La4Bi3Te (P2/c), +1% biaxial strain in the (100) plane, other dimensions held
functional: HISS
computed band-gap energy: 0.00 eV

Li$_2$ZnBr$_2$I$_2$ (P1), +1% axial strain in the [010] direction
functional: r2SCANh
computed band-gap energy: 4.61 eV

Ge3S2Te4 (P3m1), at 2 GPa
functional: N12-SX
computed band-gap energy: 0.00 eV

MnGa$_2$Al$_6$ (P$\bar{6}$2m), -1% axial strain in the [0001] direction
functional: hybrid DFT (HSE06)
computed band-gap energy: 0.00 eV

Pb$_5$CdSe$_3$Te$_3$ (P3m1), -4.5% (11$\bar{2}$0) biaxial strain, out-of-plane dimension fixed
functional: hybrid DFT (HSE06)
computed band-gap energy: 0.65 eV

ordered Ge$_{0.5}$Si$_{0.5}$C (R3m), at p = 3 GPa
functional: hybrid DFT (HSE06)
computed band-gap energy: 0.00 eV

ordered Hg$_{0.5}$Cd$_{0.5}$Se$_{0.5}$Te$_{0.5}$ (P$\bar{4}$m2)
functional: HLE17
computed band-gap energy: 0.37 eV

WPtNi$_6$ (P4/mmm)
functional: PBEsol+SOC
computed band-gap energy: 0.00 eV

SeS$_2$ (P$\bar{3}$m1)
functional: sX-LDA
computed band-gap energy: 0.67 eV

HfNi4Zn2Ge (P4/mmm)
functional: hybrid DFT (HSE06)
computed band-gap energy: 0.00 eV

Ru$_2$NiCuAl$_2$ (P4mm), at p = 5 GPa
functional: WC
computed band-gap energy: 0.00 eV

ordered Al$_2$Sn$_{0.5}$Si$_{0.5}$Te (I$\bar{4}$), -1% (001) biaxial strain
functional: hybrid DFT (HSE06)
computed band-gap energy: 1.46 eV

Na$_3$MnCl$_5$ (I4/mcm)
functional: HISS
computed band-gap energy: 5.59 eV

bcc V, +2.25% uniaxial deformation along [111], cell otherwise fixed
functional: DFT-LDA
computed band-gap energy: 0.00 eV
experiment: unstrained V (Im-3m): band gap = 0 eV (a metal, no gap)

MgCu2SiSSe3 (Cm), Cm order with 67% unlike pairs
functional: PBEsol+U
computed band-gap energy: 1.52 eV

GeNH6F (R3m)
functional: DD-RSH-CAM
computed band-gap energy: 8.89 eV

HfOSe (P4/nmm)
functional: DFT (r2SCAN)
computed band-gap energy: 1.38 eV

Ba2Al2O5 (P4/mmm), at 5 GPa
functional: DFT (r2SCAN)
computed band-gap energy: 1.51 eV

FePtPdCu (F$\bar{4}$3m)
functional: hybrid DFT (HSE06)
computed band-gap energy: 0.00 eV

GaGe (F$\bar{4}$3m), in the SnGe lattice
functional: WC
computed band-gap energy: 0.00 eV

LiNbO3-type ZnTiO3 (R3c), +3.6% uniaxial strain along [0001], other dimensions held
functional: vdW-DF-cx
computed band-gap energy: 3.06 eV
experiment: unstrained ZnTiO3 (R-3): band gap = 3.1 eV

Hf$_3$Zr$_3$PtSb$_2$ (P$\bar{6}$2m), +1% (11$\bar{2}$0) biaxial strain
functional: DFT (PBEsol)
computed band-gap energy: 0.00 eV

Ba$_3$ZrTi$_2$O$_9$ (Amm2), at p = 12 GPa
functional: DD-RSH-CAM
computed band-gap energy: 4.65 eV

WNi$_7$ (P$\bar{6}$m2), -3% axial strain in the [1$\bar{1}$00] direction
functional: DFT (PBEsol)
computed band-gap energy: 0.00 eV